Q: What does DD-PBE0 on HSE06 geometries give for the F_O–F_O pair in HfO2 [Pca21] (charge -1, spin 1/2, on the O site with 3 Hf at a mean 2.10 Å and the O site with 4 Hf at a mean 2.18 Å, about C1 symmetry, nucleus: Hf with 6 O at 2.07 to 2.42 Å, with the most spin) (remark: this charge is never the stable one; the electron may be partly the host's own)?
A: The spin-up minus spin-down electron count in the atom's Voronoi cell is 0.201 electrons.